Calculated properties

When RuMnV<sub>4</sub> (P4/mmm) is calculated with SCAN, the density of states within about 0.2 eV of the Fermi energy is 0.573 states/eV per atom. When C<sub>8</sub>H<sub>8</sub>N<sub>2</sub>O<sub>2</sub> (C2/c) is calculated with OFR2, the calculated E<sub>g</sub> is 2.50 eV. We ran MACE-MPA-0 (machine-learned potential) on Ni<sub>2</sub>Pt<sub>3</sub>Mn<sub>2</sub> (R3m) and found that its stiffness matrix element C44 is 67.35 GPa, its Poisson's ratio (Voigt–Reuss–Hill average) is 0.332, its longitudinal wave speed c<sub>L</sub> in a polycrystal is 4.417 km/s, its speed of sound (shear waves, polycrystal) is 2.216 km/s and its Debye temperature from elastic wave velocities is 306.7 K. We ran rev-vdW-DF2 on VSn<sub>2</sub>Se<sub>5</sub>S (Cm) and found that its volume is 24.1 A^3/atom. When MnBeS<sub>2</sub> (I-42d) is calculated with HSE06, the calculated E<sub>g</sub> is 3.89 eV. We ran MS1 on Al<sub>4</sub>CuAg<sub>3</sub> (Pmmm) and found that its density of states within about 0.2 eV of the Fermi energy is 0.347 states/eV per atom. When RbLi3S2 (C2/m) (+0.75% biaxial strain in the (100) plane) is calculated with HSE06, the calculated E<sub>g</sub> is 4.15 eV. When gamma-nickel(II) orthosilicate (+1% (001) biaxial strain) is calculated with r2SCAN (remark: doubtful), the effective mass of electrons is 1.32 m₀.